Simulation summary

Calculations on AgZn3Ga4 (space group C2/m) with r2SCAN yield an avg. Bader charge (Ag) of -0.32 e, an avg. Bader charge (Zn) of 0.12 e and an avg. Bader charge (Ga) of -0.01 e. With r2SCAN, we obtain for Pu3PbH (space group Pm-3m) an avg. Bader charge (Pu) of 0.73 e, an avg. Bader charge (Pb) of -1.51 e and an avg. Bader charge (H) of -0.68 e. With r2SCAN+rVV10, we obtain for PbAm3I8 (space group P3m1) an avg. Bader charge (Pb) of 1.00 e, an avg. Bader charge (Am) of 1.39 e and an avg. Bader charge (I) of -0.65 e. Calculations on TiFeNiPt (space group Pmmm) with r2SCAN yield an avg. Bader charge (Ti) of 1.46 e, an avg. Bader charge (Fe) of 0.17 e, an avg. Bader charge (Ni) of -0.30 e and an avg. Bader charge (Pt) of -1.34 e. Calculations on Re5Co2P12 (space group Pnnm) with r2SCAN yield an avg. Bader charge (Re) of 0.52 e, an avg. Bader charge (Co) of 0.21 e and an avg. Bader charge (P) of -0.25 e. With r2SCAN, we obtain for La4YSc3Se8 (space group R-3m) an avg. Bader charge (La) of 1.43 e, an avg. Bader charge (Y) of 1.77 e, an avg. Bader charge (Sc) of 1.63 e and an avg. Bader charge (Se) of -1.55 e. Calculations on SrMg2Sn (space group P4/nmm) with r2SCAN yield an avg. Bader charge (Sr) of 1.31 e, an avg. Bader charge (Mg) of 0.76 e and an avg. Bader charge (Sn) of -2.84 e. Calculations on Os3AlSi2 (space group P4/mmm) with r2SCAN yield an avg. Bader charge (Os) of -1.53 e, an avg. Bader charge (Al) of 2.26 e and an avg. Bader charge (Si) of 1.17 e. With r2SCAN, we obtain for Ca3Pt2Zn2As4 (space group P-3m1) an avg. Bader charge (Ca) of 1.47 e, an avg. Bader charge (Pt) of -1.00 e, an avg. Bader charge (Zn) of 0.56 e and an avg. Bader charge (As) of -0.88 e. With r2SCAN+rVV10, we obtain for C12H16Br2MnN8 (space group C2/c) an avg. Bader charge (Mn) of 1.46 e, an avg. Bader charge (C) of 0.29 e, an avg. Bader charge (N) of -0.84 e, an avg. Bader charge (H) of 0.20 e and an avg. Bader charge (Br) of -0.74 e. With r2SCAN+rVV10, we obtain for SrSn3Te4 (space group Cmmm) an avg. Bader charge (Sr) of 1.44 e, an avg. Bader charge (Sn) of 0.73 e and an avg. Bader charge (Te) of -0.91 e. With r2SCAN, we obtain for Ti4CrIn3 (space group P4/mmm) an avg. Bader charge (Ti) of 0.89 e, an avg. Bader charge (Cr) of -0.99 e and an avg. Bader charge (In) of -0.86 e. With r2SCAN+U, we obtain for Cu2Mn2O7 (space group Fdd2) an avg. Bader charge (Cu) of 1.29 e, an avg. Bader charge (Mn) of 2.02 e and an avg. Bader charge (O) of -0.95 e. Calculations on Sr2CaAl2Sb4 (space group C2/m) with r2SCAN+rVV10 yield an avg. Bader charge (Sr) of 1.43 e, an avg. Bader charge (Ca) of 1.40 e, an avg. Bader charge (Al) of 1.61 e and an avg. Bader charge (Sb) of -1.87 e. Calculations on La3RuC4 (space group C2/m) with r2SCAN yield an avg. Bader charge (La) of 1.48 e, an avg. Bader charge (Ru) of -0.51 e and an avg. Bader charge (C) of -0.98 e. With r2SCAN, we obtain for Ti2TaZn (space group P4/mmm) an avg. Bader charge (Ti) of 0.93 e, an avg. Bader charge (Ta) of -0.87 e and an avg. Bader charge (Zn) of -0.98 e. Calculations on NaZr2AsTe2 (space group R-3m) with r2SCAN+rVV10 yield an avg. Bader charge (Na) of 0.84 e, an avg. Bader charge (Zr) of 1.65 e, an avg. Bader charge (As) of -1.80 e and an avg. Bader charge (Te) of -1.17 e. Calculations on RhTaO4 (space group P2/c) with r2SCAN yield an avg. Bader charge (Rh) of 1.49 e, an avg. Bader charge (Ta) of 3.01 e and an avg. Bader charge (O) of -1.12 e. Calculations on Ca9Al4 (space group I4/m) with r2SCAN yield an avg. Bader charge (Ca) of 1.21 e and an avg. Bader charge (Al) of -2.63 e. Calculations on Y2IrAl8 (space group P4/mmm) with r2SCAN yield an avg. Bader charge (Y) of 1.30 e, an avg. Bader charge (Ir) of -5.16 e and an avg. Bader charge (Al) of 0.32 e. With r2SCAN, we obtain for LaAu6Zn6 (space group Immm) an avg. Bader charge (La) of 1.67 e, an avg. Bader charge (Au) of -0.66 e and an avg. Bader charge (Zn) of 0.38 e. Calculations on LaMg11Ni (space group C2/m) with r2SCAN yield an avg. Bader charge (La) of 1.08 e and an avg. Bader charge (Ni) of -6.05 e. With r2SCAN+rVV10, we obtain for BaS3 (barium trisulfide) (space group P-421m) an avg. Bader charge (Ba) of 1.48 e and an avg. Bader charge (S) of -0.49 e. Calculations on Ba12Pd5Cu (space group C2/m) with r2SCAN+rVV10 yield an avg. Bader charge (Ba) of 0.79 e, an avg. Bader charge (Pd) of -1.63 e and an avg. Bader charge (Cu) of -1.38 e. Calculations on Zr4Ni2N (space group Fd-3m) with r2SCAN yield an avg. Bader charge (Zr) of 1.35 e, an avg. Bader charge (Ni) of -1.75 e and an avg. Bader charge (N) of -1.91 e. With r2SCAN+U, we obtain for Mn2V3O8 (space group C2/m) an avg. Bader charge (Mn) of 1.60 e, an avg. Bader charge (V) of 2.18 e and an avg. Bader charge (O) of -1.22 e. With r2SCAN, we obtain for Ta4CrMn3 (space group P4/mmm) an avg. Bader charge (Ta) of 0.63 e, an avg. Bader charge (Cr) of -0.29 e and an avg. Bader charge (Mn) of -0.74 e. Calculations on Sc2MgIn (space group Cmcm) with r2SCAN yield an avg. Bader charge (Sc) of 1.16 e, an avg. Bader charge (Mg) of 0.42 e and an avg. Bader charge (In) of -2.73 e. Calculations on KPrSiS4 (space group P21) with r2SCAN+rVV10 yield an avg. Bader charge (K) of 0.85 e, an avg. Bader charge (Pr) of 1.99 e, an avg. Bader charge (Si) of 2.71 e and an avg. Bader charge (S) of -1.39 e. With r2SCAN, we obtain for Ca2Bi2O5 (space group P-1) an avg. Bader charge (Ca) of 1.60 e, an avg. Bader charge (Bi) of 1.72 e and an avg. Bader charge (O) of -1.33 e. With r2SCAN+rVV10, we obtain for BaCoGe (space group Cmme) an avg. Bader charge (Ba) of 0.94 e, an avg. Bader charge (Co) of -0.10 e and an avg. Bader charge (Ge) of -0.85 e. With r2SCAN+rVV10, we obtain for ordered Hg0.5Cd0.5Te (space group Cm) an avg. Bader charge (Hg) of 0.18 e, an avg. Bader charge (Cd) of 0.60 e and an avg. Bader charge (Te) of -0.39 e.